Computed values

| formula | symmetry | system | method | remark | result |
|---|---|---|---|---|---|
| yttrium carbide (Y$_{2}$C) | P$\bar{3}$m1 | (11$\bar{2}$0) surface plane, 8.9 Å slab | HSE06 | doubtful: it includes the strain energy of another functional's geometry | specific surface energy 1.27 J/m^2 |
| beta-Y$_{2}$Si$_{2}$O$_{7}$ | C2/m | Ag on the Y site, substitution level 1/6 | DSH | - | computed largest energy gap near the Fermi level 4.232 eV; computed energy gap between occupied and unoccupied states 3.957 eV; net magnetic moment of the simulation cell (spin only) 2 Bohr magnetons; highest spin moment of any atom 0.829 Bohr magnetons |